First-principles data

According to r²SCAN, Ir$_{3}$Fe$_{5}$ [Cmmm] has a nearest-neighbour Fe–Fe distance of 2.55 Å and a shortest Fe–Ir distance of 2.56 Å.

According to r²SCAN, InMg$_{2}$Ca$_{6}$ [P$\bar{3}$m1] has a shortest Ca–In distance of 3.24 Å and a shortest Ca–Mg distance of 3.37 Å.

At the r²SCAN+rVV10 level, bonattite (CuSO$_{4}$·3H$_{2}$O) shows a shortest H–O distance of 0.98 Å, a shortest S–O distance of 1.47 Å and a shortest Cu–O distance of 1.94 Å.

At the r²SCAN level, Fe5Al6 [Immm] shows a shortest Fe–Al distance of 2.46 Å.

According to r²SCAN, La2ScAu2 [P4/mbm] has a shortest La–Au distance of 3.04 Å and a shortest Sc–Au distance of 3.20 Å.

According to r²SCAN, Au$_{6}$CuPd$_{5}$ [Cmmm] has a shortest Cu–Au distance of 2.69 Å and a shortest Pd–Au distance of 2.72 Å.

At the r²SCAN+rVV10 level, AgKCl$_{4}$ [C2/c] shows a shortest Ag–Cl distance of 2.30 Å and a shortest K–Cl distance of 3.22 Å.

According to r²SCAN+rVV10, Cs2Hg3Ti2S8 [P-1] has a shortest Ti–S distance of 2.26 Å, a shortest Hg–S distance of 2.35 Å and a shortest Cs–S distance of 3.59 Å.

At the r²SCAN level, Cu2Au12Zn5 [C2/m] shows a shortest Cu–Au distance of 2.58 Å and a shortest Au–Zn distance of 2.60 Å.

According to r²SCAN, HfPuF$_{7}$ [P2$_{1}$] has a shortest Hf–F distance of 1.99 Å and a shortest Pu–F distance of 2.28 Å.

At the r²SCAN level, GaYbGe [P6$_{3}$/mmc] shows a shortest Ga–Ge distance of 2.49 Å, a shortest Yb–Ga distance of 2.94 Å and a shortest Yb–Ge distance of 3.03 Å.

According to r²SCAN, ordered Hf$_{0.5}$Zr$_{0.5}$B$_{2}$ [Pmmm] has a nearest-neighbour B–B distance of 1.81 Å, a shortest Hf–B distance of 2.52 Å and a shortest Zr–B distance of 2.53 Å.

At the r²SCAN level, YIrSn2 [Cmcm] shows a shortest Ir–Sn distance of 2.75 Å and a shortest Y–Ir distance of 2.97 Å.

At the r²SCAN level, AgCu$_{2}$CaAs$_{2}$ [P$\bar{3}$m1] shows a shortest Cu–As distance of 2.40 Å, a shortest Cu–Ag distance of 2.76 Å and a shortest Ca–As distance of 3.03 Å.

At the r²SCAN+rVV10 level, Tl2NpTe3 [C2/m] shows a shortest Np–Te distance of 3.04 Å and a shortest Tl–Te distance of 3.31 Å.

According to r²SCAN, Cu$_{2}$RhMg [P4/mmm] has a nearest-neighbour Cu–Cu distance of 2.62 Å and a shortest Mg–Rh distance of 2.62 Å.

At the r²SCAN level, TaHf$_{3}$N$_{2}$ [Cmcm] shows a shortest Ta–N distance of 2.14 Å and a shortest Hf–N distance of 2.20 Å.

At the r²SCAN+rVV10 level, Sr$_{2}$Ba$_{2}$Sb$_{3}$ [C2/m] shows a nearest-neighbour Sb–Sb distance of 2.87 Å, a shortest Sr–Sb distance of 3.23 Å and a shortest Ba–Sb distance of 3.49 Å.

At the r²SCAN level, Sc$_{8}$Ge$_{3}$SbTe$_{4}$ [R$\bar{3}$m] shows a shortest Sc–Ge distance of 2.74 Å, a shortest Sc–Sb distance of 2.85 Å and a shortest Sc–Te distance of 2.93 Å.

At the r²SCAN level, PaKGeO$_{5}$ [C2/c] shows a shortest Ge–O distance of 1.76 Å, a shortest Pa–O distance of 2.11 Å and a shortest K–O distance of 2.59 Å.

According to r²SCAN+U, TaCoSrO$_{5}$ [C2/c] has a shortest Co–O distance of 1.85 Å, a shortest Ta–O distance of 1.96 Å and a shortest Sr–O distance of 2.49 Å.

At the r²SCAN+rVV10 level, OsPbCl$_{6}$ [C2/c] shows a shortest Os–Cl distance of 2.30 Å and a shortest Pb–Cl distance of 2.97 Å.

According to r²SCAN+rVV10, AuSbTe$_{4}$ [C2/m] has a shortest Au–Te distance of 2.69 Å and a shortest Sb–Te distance of 2.99 Å.

At the r²SCAN level, MoAl$_{3}$Mg$_{2}$S$_{8}$ [R$\bar{3}$m] shows a shortest Al–S distance of 2.43 Å, a shortest Mg–S distance of 2.43 Å and a shortest Mo–S distance of 2.50 Å.